First-principles data

1. Ba3OTe2 (Pnma), at 300 K: r2SCAN+rVV10 cubic forces at classical thermal displacements percent of harmonic 19, four phonon percent of heat carrying phonons scattering 7, tunnelling percent of conductivity 11